According to r²SCAN, O at the asymmetric grain boundary (Σ75, 52.2°, (3 4̄ 0)/(2 1̄1 10)) in face-centered cubic Rh (lowest arrangement found, 3.69 solute atoms per nm²) (remark: not checked against measurements; the solute changed the boundary's structure; a lower structure may exist) has a per-solute average segregation energy vs. the ground-state site in bulk Rh, negative if bound of -1.86 eV.